Crystal  Case  Theory  Remark  Base-10 logarithm of the rate constant in s⁻¹ at 200 °C  Base-10 logarithm of the rate constant in s⁻¹ at 300 °C  Base-10 logarithm of the rate constant in s⁻¹ at 400 °C
H diffusion toward the bulk at the Pt(111) surface  most weakly bound H of a 10.6 atoms/nm² adlayer (5 per cell), others left on the surface, from its most stable site ≤2.15 Å deep to the most stable one 2.15–4.3 Å deep, no tunneling  rev-vdW-DF2 + harmonic transition-state theory  not checked against measurements  9.9  10.5  10.8